Simulation summary

* P21/c-phase Hf0.5Zr0.5O2 with 3.12% of cation sites Ga, 3.12% of cation sites Sc and 1.56% of O sites vacant to compensate charge, stress-free, one quasi-random Hf15Zr15GaScO63 cell: r²SCAN mean static dielectric constant at fixed strain 19.1, lowest principal clamped static permittivity ε^S 16.3, intermediate principal static dielectric constant at constant strain 19.9, ε_max^S (static, largest principal value) 21.0